We ran r²SCAN on B12CoFe4N12S2Se3 (C2/m, no. 12) and found that its calculated SOC-corrected band gap is 0.19 eV. When Al4In3NaSe8 (P1, no. 1) is calculated with HSE, the calculated SOC-corrected band gap is 1.10 eV. When AlCa3O12TbTi3 (Pc, no. 7) is calculated with B3LYP (remark: 4f levels left out), the calculated SOC-corrected band gap is 4.67 eV. We ran HSE on BF4O44PPt12S10 (P2, no. 3) and found that its calculated SOC-corrected band gap is 1.39 eV. We ran HSE on Fe2GaMnO12Y4 (P21/c, no. 14) and found that its calculated SOC-corrected band gap is 2.67 eV.